Simulation summary

compound & system & method & remark & relative energy with respect to AbbA BaaB stacking [meV per unit cell] & van der Waals gap (distance between facing atomic planes) [Å] \\
\hline
bilayer of GaSe-type Ga2SeTe (Te-Ga-Ga-Se from the bottom) on GaSe-type Ga2SeTe (Se-Ga-Ga-Te from the bottom) in AbbA AccA stacking & atomic planes listed from the bottom, A/B/C for anions and a/b/c for cations & r2SCAN+rVV10 & not checked against measurements & 76.75 & 4.297 \\